Calculated properties

bare W(100), recoil ejection of W from the surface, kick 25° from the outward normal at a random open azimuth to the W atom, which has 9 W-W bonds to the surface and is outermost, 0.80 nm² cell at 0 K by r2SCAN molecular dynamics (remark: this method missed its lab check on differences between elements' cohesive energies; r2SCAN probably overstates the slab's magnetism; the free atom's calculated spin isn't the real one's; a weaker kick sends it skimming sideways, and might free it in the end; from the kinematics of one elastic head-on hit from behind, so not a sputtering threshold) -> minimum He ion energy to give the threshold recoil 158 eV, minimum Ne ion energy to give the threshold recoil 37.1 eV, minimum Ar ion energy to give the threshold recoil 22.5 eV, minimum Kr ion energy to give the threshold recoil 15.4 eV, minimum Xe ion energy to give the threshold recoil 13.6 eV, minimum electron energy to give the threshold recoil 669 keV